Calculated properties

Compound & Symmetry & Method & Result \\
\hline
At1 Ba1 Fe1 O6 & P312 & HSE06 & maximum absolute site-projected moment within Fe spheres 4.05 μB \\
Li2ScIrO6 & P21/c & r²SCAN & d$_{NN}$(Ir–O) 1.88 Å; d$_{NN}$(Li–O) 1.98 Å; d$_{NN}$(Sc–O) 2.07 Å \\